{"formula": "low-cristobalite SiO2(101) (single-silanol coverage: 4.9 nm⁻²)", "case": "band of the Si-O stretch of OH bonded to Si (mixed with the motion of the slab's own bonds; one mode per cell) at the reacting site before the step O-MoCl4* + H2S → O-MoCl3(SH)* + HCl (earlier: MoCl5 binds at O-H and loses Cl as HCl), 1.6 nm² cell", "xc": "rev-vdW-DF2", "remark": "not checked against measurements", "infrared intensity (per cell, field normal to the surface) [km/mol]": 14}